[PBE+D3(BJ)] trigonal In3GaSe4 (space group P3m1), -1.5% uniaxial strain along [1-100], other dimensions held: electron effective mass = 0.08 m0
[PBE+D3(BJ)] In2AlPAs2 (space group Cm): electron effective mass = 0.06 m0
[rev-vdW-DF2] GaSe, sheet: electron effective mass = 0.15 m0
[r2SCAN meta-GGA] cubic Cs3AlF6, +2% uniaxial strain along [111], other dimensions held: electron effective mass = 0.44 m0
[DFT (PBE)] orthorhombic AgBr (space group Cmcm): electron effective mass = 0.18 m0; vs lab value: AgBr (Fm-3m): electron mass = 0.289 m_e (polaron mass, low temperature, cyclotron resonance)
[revTPSS] monoclinic Sc2InAlN4 (space group P2/m): electron effective mass = 0.47 m0
[rev-vdW-DF2] orthorhombic PAsO4 (space group Pnma), -0.8% biaxial strain in the (001) plane (remark: doubtful): electron effective mass = 1.18 m0
[revPBE] PbFCl-type SrFCl: electron effective mass = 0.57 m0
[SCAN] HfZr2SiO8 (space group C2/m): electron effective mass = 0.73 m0
[r2SCAN meta-GGA] tetragonal Cs2Sn2Cl3I3 (space group P-4m2): electron effective mass = 0.12 m0
[DFT (PBEsol)] orthorhombic CsRbPt3S4 (space group Cmmm): electron effective mass = 0.99 m0
[rev-vdW-DF2] orthorhombic InGaN2 (space group Pmmn) (remark: doubtful: the gap is so narrow that the bands may be inverted): electron effective mass = 0.06 m0
[PBE+D3] tetragonal SnSiO4 (space group P-421m), +1.5% biaxial strain in the (001) plane: electron effective mass = 0.26 m0
[r2SCAN meta-GGA] Ga3PAsSb (space group Imm2): electron effective mass = 0.06 m0
[DFT (PBEsol)] monoclinic MgZnSe2 (space group Cm), +2.4% uniaxial strain along [001]: electron effective mass = 0.14 m0
[rSCAN] monoclinic HgZn5Se6 (space group Pm): electron effective mass = 0.10 m0
[DFT (PBE)] trigonal CaMg2As2 (space group P-3m1): electron effective mass = 0.37 m0
[DFT (PBEsol)] rhombohedral MgCdSn2O6 (space group R3): electron effective mass = 0.20 m0
[optB88-vdW] tetragonal HfSnTe4 (space group I-4), +2.4% biaxial strain in the (001) plane, other dimensions held: electron effective mass = 0.62 m0
[DFT (PBE)] tetragonal WMoO6 (space group P4/nmm), at 10 GPa (remark: doubtful: the gap is so narrow that the bands may be inverted): electron effective mass = 0.23 m0
[rev-vdW-DF2] orthorhombic WMo3S8 (space group Pmm2) (remark: doubtful): electron effective mass = 0.73 m0
[DFT (PBEsol)] trigonal Cd5ZnS5Se (space group P3m1): electron effective mass = 0.10 m0
[DFT-LDA] ilmenite CdSnO3 (space group R-3), -1.5% uniaxial strain along [0001]: electron effective mass = 0.18 m0
[rSCAN] orthorhombic SnGeSi2O8 (space group Pmmm), +1.6% uniaxial strain along [010]: electron effective mass = 0.32 m0